formula & symmetry & system & functional & remark & result \\
\hline
Mg3ZnS4 & Cmmm & neutral Zn vacancy, 32-atom cell & GGA-PBEsol & doubtful: the moment doesn't fit the electron count, so bands are partly filled on this k-mesh & total spin moment ms of the cell 0.806 μ_B; largest local spin magnetic moment μ_spin 0.080 μ_B \\
Al₃PAsSb & P3m1 & neutral V(Al) center (next to 1 As and 3 Sb), calculated in a cell of 24 atoms & GGA-PBE & doubtful & total spin moment ms of the cell 0.001 μ_B; largest local spin magnetic moment μ_spin 0.000 μ_B \\
BiTeI & - & Si substituting for Bi in a sheet, under +0.75% of biaxial strain in its plane, 25% Si & GGA-PBE & - & total spin moment ms of the cell 1 μ_B; largest local spin magnetic moment μ_spin 0.189 μ_B \\
Al₂GaInN₄ & P4̄2m & Si(N) center, substitution level 1/16 & GGA-PBE & - & total spin moment ms of the cell 0.998 μ_B; largest local spin magnetic moment μ_spin 0.166 μ_B \\
RbCl & Cmmm & Se(Cl) center, -1.2% biaxial strain in the (110) plane, 1/16 doping & PBE+D4 & - & total spin moment ms of the cell 0.997 μ_B; largest local spin magnetic moment μ_spin 0.484 μ_B \\
ZnCa₂N₂ & I4/mmm & neutral V(Zn) center, calculated in a cell of 25 atoms & SCAN & doubtful: the moment doesn't fit the electron count, so bands are partly filled on this k-mesh & total spin moment ms of the cell 1.816 μ_B; largest local spin magnetic moment μ_spin 0.507 μ_B \\
ordered Mg₀.₅Zn₀.₅O & Pmn2₁ & Fe(Zn) center, substitution level 1/8 & vdW-DF-C09 & - & total spin moment ms of the cell 4.076 μ_B; largest local spin magnetic moment μ_spin 3.568 μ_B \\
CdI2-type MgBr₂ & - & Te(Br) center, -0.5% biaxial strain in the (0001) plane, 1/18 doping & PBE+D3(BJ) & - & total spin moment ms of the cell 0.998 μ_B; largest local spin magnetic moment μ_spin 0.381 μ_B \\
TiO₂-II & - & N(O) center, substitution level 1/16 & GGA-PBE & - & total spin moment ms of the cell 0.998 μ_B; largest local spin magnetic moment μ_spin 0.503 μ_B \\
Cs₂S₃ & Cmc2₁ & As(S) center (7-fold site), x_As = 8.33% & GGA-PBEsol & - & total spin moment ms of the cell 1 μ_B; largest local spin magnetic moment μ_spin 0.209 μ_B \\
ordered LiCl₀.₆Br₀.₄ & R3̄m & S(Br) center, substitution level 1/8 & optB88-vdW & doubtful: the moment doesn't fit the electron count, so bands are partly filled on this k-mesh & total spin moment ms of the cell 0.778 μ_B; largest local spin magnetic moment μ_spin 0.498 μ_B \\
InGaZnO4 & R3m & Hg substituting for Ga, 1 in 4 & GGA-PBEsol & doubtful & total spin moment ms of the cell 0.904 μ_B \\